Calculated properties

Within r2SCAN ΔSCF, a Ga atom (neighbours O at 1.88, 1.90, 1.91 and 2.03 Å; H at 1.67 Å; nearest metal In at 2.94 Å; 1.67 Å from the defect) at an O vacancy with one H 2.1 Å away (charge -1; as H on metal; the missing O was bonded to 1 In and 2 Ga; the metals nearest to the vacant site are Ga at 1.4 Å, In at 1.7 Å, Ga at 2.5 Å, Ga at 3.4 Å and Ga at 3.4 Å) in amorphous InGaO_x (In/Ga = 1/1) (remark: not checked against measurements; a learned potential made the glass; the structure isn't a minimum in HSE06; metals trap two of the electrons, and in HSE06 such forms are almost never as stable as charge +1; without the cell's charged background, about 0.2 eV higher per unit of positive charge) is found to have a Ga 2p XPS binding energy shift vs. the mean over Ga atoms in the defect-free film of -0.60 eV.

Within r2SCAN+rVV10, a Cl atom (bonded to Hf, and to Ta of the surface; one of 2 alike) of intact adsorbed HfCl4 on bare Ta(110) surface (adsorption density 0.81 nm⁻²) (remark: partly dissociated, with a bond stretched by over 18%) is found to have a d(Cl–Hf) of 2.47 Å, a Cl–Ta bond length to the surface of 2.59 Å and a height above the topmost non-hydrogen atom of the adsorbate-free surface of 2.8 Å.

Within transition-state theory on rev-vdW-DF2 with r2SCAN+rVV10's prefactor, an isolated Zn adatom on the bare NiAl(110) surface (remark: the same calculation in r2SCAN+rVV10 missed its lab check on barriers) is found to have a site-to-site jump frequency per path along the easiest direction at 25 °C of 2e+08 s⁻¹, a site-to-site jump frequency per path along the easiest direction at 100 °C of 1.6e+09 s⁻¹, a site-to-site jump frequency per path along the easiest direction at 250 °C of 1.6e+10 s⁻¹ and a site-to-site jump frequency per path along the easiest direction at 400 °C of 6e+10 s⁻¹.

Within DFT (r2SCAN), an H on metal at an O vacancy holding one H (charge -1; with two electrons trapped on metals) in non-crystalline In–Ga–Zn oxide with [In]:[Ga]:[Zn] = 2:1:1 (remark: such values missed their lab check, which had only other elements; a learned potential made the glass; most sites may ionize in a larger cell; some sites aren't minima in HSE06; some sites include a lasting rearrangement of the glass; most sites are probably less stable than at charge +1) is found to have a ²H quadrupole coupling constant magnitude C_Q averaged over the 5 sites where the ²H bonds to 1 In and 1 Ga of 0.067 MHz, a ²H quadrupole coupling constant magnitude C_Q averaged over the 7 sites where the ²H bonds to 1 In and 1 Zn of 0.059 MHz and a ²H quadrupole coupling constant magnitude C_Q averaged over the 3 sites where the ²H bonds to 1 In and 2 Zn of 0.041 MHz.

Within PBEsol on r2SCAN geometries, vanadium at the Rh position in orthorhombic RhSi (rhodium monosilicide) (space group Pnma) (element-rich limits at μ$_i$ = μ$_i$(pure element) or where a vacancy formation energy reaches zero, other compounds neglected) (remark: not checked against measurements) is found to have a dissolution energy of V from bulk V (Rh-rich) of 1.58 eV and a dissolution energy of V from bulk V (Si-rich) of -0.19 eV.

the reactant complex of the gas-phase ligand exchange Sb(N(CH3)2)3 + SiH2Cl2 → Sb(N(CH3)2)2Cl + SiH2ClN(CH3)2 (2S+1 = 1) was studied in ωB97X-D3(BJ), where its d(Sb–N) for the bond broken by the reaction equals 2.14 Å, its Mayer bond order (MBO) of the Sb–N bond cleaved during the reaction equals 0.63, its d(Si–Cl) for the bond broken by the reaction equals 2.10 Å, its Mayer bond order (MBO) of the Si–Cl bond cleaved during the reaction equals 0.99, its Sb–Cl distance (bond formed in the reaction) equals 3.20 Å and its MBO of the Sb–Cl bond that forms in the reaction equals 0.10.

Within r2SCAN+rVV10, the band of the Si-O stretch of OH bonded to Hf and Si (mixed with the torsion of OH bonded to Si; 2 modes per cell) at the reacting site before the step Hf-O-H* + ZnEt2 → Hf-O-ZnEt* + C2H6 (earlier: HfCl4 binds at O-H and loses Cl as HCl, then H2O replaces the grafted group's Cl with OH, releasing HCl (three times)) on α-cristobalite SiO$_2$(101) with a single-silanol density of 4.9 nm⁻² (cell area 1.6 nm²) (remark: such values missed their lab check in r2SCAN+rVV10) is found to have a lowest harmonic frequency in the band of 839 cm^-1, a position of the band's highest-lying mode in the harmonic approximation of 857 cm^-1, an ω$_{harm}$ for an E-field along the surface normal of 856 cm^-1 and an infrared absorption wavenumber (harmonic approx., in-plane field) of 841 cm^-1.

Within DD-r2SCAN, Co$_\text{Ti}$ in anatase titanium(IV) oxide (space group I4$_1$/amd) (spin-polarized, total moment 3 μB at charge state +2 and 2 μB at charge state +1, not the lowest-energy structure but a metastable one at charge state +1) (remark: the same atoms are lower as another defect; the spin is unsure; the carrier changes its orbital on the way; from an extrapolated curve; such barriers missed their lab check, and real ones can be far lower) is found to have a classical barrier to electron trapping by the defect in charge state +2, from configuration-coordinate curves of 1.29 eV.

Within PBEsol (partly with r2SCAN force constants) + T-matrix, Re on C's site in 4H-SiC (space group P63mc) (4H polytype, quasi-cubic (k) C site, charge +3, Re relaxed off the site) (remark: not checked against measurements; the defect's scattering is probably a little low; a charged defect's resonance can depend on the cell's size; from a small supercell, whose images affect the defect strongly) is found to have a first (lowest) phonon-scattering resonance frequency, from phase shifts, whether sharp or broad of 2.9 THz.

An O atom (bonded to 3 In and 1 Ga; to 2 In and 1 Ga without the defect; 2.21 Å from the defect) at interstitial H (charge -1; as H on metal; nearest metals Ga at 1.8 Å, In at 1.9 Å, Ga at 2.5 Å, Ga at 2.9 Å and Ga at 3.1 Å) in amorphous InGaO_x (In/Ga = 2/1) was studied in DFT (r2SCAN) (remark: not checked against measurements; a learned potential made the glass; usually not the lowest form at this charge; without the cell's charged background, about 0.2 eV higher per unit of positive charge; with the core hole its sign may differ), where its initial-state O 1s core-level shift (CLS) from the mean O binding energy in the defect-free film equals -0.30 eV and its O 1s binding energy shift without final-state effects, relative to the same atom in the absence of the defect equals -0.11 eV.

Within DFT (r2SCAN), Ba on Hf's site next to Ta on Hf's site in monoclinic HfO2 (space group P21/c) (net spin 1 μB at charge +2 and 0 μB at charge +1) (remark: one charge would lose its carrier to a band; from an extrapolated curve; such barriers missed their lab check, and real ones can be far lower) is found to have a classical barrier to electron trapping by the defect in charge state +2, from configuration-coordinate curves of 1.74 eV.

Within r2SCAN on r2SCAN+rVV10 geometries, a C atom (in CO; bonded to O, and to N and Ga of the surface) of reacted CO (turned into CH2NO (with NH2 from the slab, on Ga)) on (10$\bar{1}$0) surface of GaN with one NH$_2$ group bound to each outermost gallium atom and one hydrogen atom to each outermost nitrogen atom (adsorption density 1.01 nm⁻²) (remark: other products may be lower; less sure, as electrons probably drifted into a level that the hole pulls down) is found to have a Bader charge of C with the core hole (hole charge included) of 0.22 e and a Bader electron gain ΔN of the adsorbate in response to core ionization (overestimates the transferred charge) of 1.17.

Within DFT (r2SCAN), an O atom (bonded to 3 In and 1 Ga; 3.71 Å from the defect) at interstitial H (charge +1; as a hydroxyl; nearest metals Ga at 2.3 Å, Zn at 2.5 Å, In at 2.6 Å, Ga at 3.0 Å and In at 3.2 Å) in amorphous In-Ga-Zn oxide (In:Ga:Zn = 2:3:1) (remark: such values missed their lab check; a learned potential made the glass; the sign means little, as η is near 1) is found to have a C_Q (e²qQ/h) of ¹⁷O of 1.93 MHz and an EFG asymmetry parameter η of 0.92.

the dissociation of MoOCl$_4$* into MoOCl$_3$* and Cl* on the Si-terminated (112) surface of tetragonal MoSi$_2$ precovered with 16.9 Si/nm² (surface cell area 1.24 nm²) was studied in rev-vdW-DF2 (remark: this method missed its lab check on clean surfaces' barriers; the surface itself rearranges; the layer rearranges into a lower form than its reference; the layer has a lower arrangement that the search missed; the barrier may be too high, as the path starts above the reactants' lowest state; the saddle has no imaginary mode on a rigid slab; counts from the reactant's rearranged layer; the saddle is mainly another motion than the bond's breaking), where its activation energy from the adsorbed reactant equals 0.49 eV.

Ni migration by the vacancy mechanism in MoP (space group P-6m2) (on P's site, paired with a vacancy of P) was studied in optB86b-vdW on r2SCAN geometries (remark: the same calculation in r2SCAN missed its lab check; an upper bound), where its activation energy for diffusion with a frozen-in vacancy concentration equals 1.84 eV.

Within DFT (r2SCAN), Au_i at the core of the undissociated 60° dislocation in cubic Si (elemental silicon) (space group Fd$\bar{3}$m) (Burgers vector 1/2⟨110⟩, line along ⟨110⟩, glide plane (111), core structure: glide set, with a 5/7 ring and its core atoms paired along the line, one defect per 15.4 Å of line) (remark: not checked against measurements) is found to have a (+1/0) transition level above the bulk valence band maximum for the defect in bulk material of 0.68 eV and a (0/-1) transition level above the bulk valence band maximum for the defect in bulk material of 0.70 eV.